When MnFe₃Co₃Pt (P4mm, #99) is calculated with TM (remark: not the ground state), the magnetization M is 2.01 μ_B/atom.
When Fe₂Ni₅Pd₅ (Pmmm, #47) (Pmmm order with 33% unlike pairs) is calculated with DFT-PBEsol, the magnetization M is 0.90 μ_B/atom.
We ran DFT-PBEsol on La₂NiVO₆ (R-3, #148) (at 4.5 GPa) and found that its magnetization M is 0.10 μ_B/atom.
We ran r²SCAN+D3(BJ) on WV₂O₆ (P4₂/mnm, #136) and found that its magnetization M is 0.44 μ_B/atom.
When Ir₃Fe₃Ni (Cmcm, #63) is calculated with DFT-r2SCAN (remark: doubtful), the magnetization M is 0.00 μ_B/atom.
When CdCo₃O₄ (R-3m, #166) is calculated with LDA+U, the magnetization M is 0.00 μ_B/atom.
We ran DFT-HSE06 on Pb₂RuBiO₆ (Fm-3m, #225) (on the lattice of Ba2RuBiO6) and found that its magnetization M is 0.30 μ_B/atom.
We ran DFT-r2SCAN on BaTi₂AlO₆ (Cm, #8) (-1% uniaxial strain along [001]) and found that its magnetization M is 0.10 μ_B/atom.
We ran DFT-PBEsol on FeGaO₄ (P2₁/c, #14) (remark: not the ground state) and found that its magnetization M is 0.50 μ_B/atom.
We ran SCAN on Mn₂FePtNi₂ (P3m1, #156) and found that its magnetization M is 2.08 μ_B/atom.
When C₁₂H₁₂Cl₄CuN₂ (P-1, #2) is calculated with DD-RSH-CAM, the magnetization M is 0.03 μ_B/atom.
We ran DFT-PBEsol on U3O8 (Cmmm) (started as C222) and found that its magnetization M is 0.18 μ_B/atom.
We ran DFT-r2SCAN on RhAgP₂O₈ (C2/m, #12) (+2% biaxial strain in the (001) plane) (remark: doubtful) and found that its magnetization M is 0.07 μ_B/atom.
We ran HISS on MnFe₂Ni₂Ir₇ (Cmm2, #35) and found that its magnetization M is 1.29 μ_B/atom.
When CsRb2RhO4 (I-4m2) is calculated with DFT-r2SCAN, the magnetization M is 0.25 μ_B/atom.
When Fe11Si (Cmmm) (at 6 GPa) is calculated with DFT-r2SCAN, the magnetization M is 2.28 μ_B/atom.
We ran r²SCAN-L on TiMn₂S₆ (C2/m, #12) (at 4 GPa) and found that its magnetization M is 0.62 μ_B/atom.
We ran DFT (LDA) on FeIr₆Al (P4/mmm, #123) (spins parallel) (remark: doubtful) and found that its magnetization M is 0.24 μ_B/atom.
When MnCo₄Fe₄ (I4/mmm, #139) is calculated with DFT-r2SCAN (remark: doubtful: it relaxed to a cell whose proportions differ from the given one's by over 8%), the magnetization M is 2.46 μ_B/atom.
When Co₇Cu (Fm-3m, #225) is calculated with DFT (LDA), the magnetization M is 1.34 μ_B/atom.
We ran PBEsol+SOC on TaFeIrNi (Pmmm) and found that its magnetization M is 0.40 μ_B/atom.
We ran vdW-DF-cx on double perovskite Ba2MnWO6 (Fm-3m) (remark: not the ground state) and found that its magnetization M is 0.50 μ_B/atom.
We ran rev-vdW-DF2 on CoIr5Si3 (I-4m2) (remark: doubtful) and found that its magnetization M is 0.00 μ_B/atom.
When PtNO₂F₆ (Cmmm, #65) (at 8 GPa) is calculated with DFT (LDA), the magnetization M is 0.00 μ_B/atom.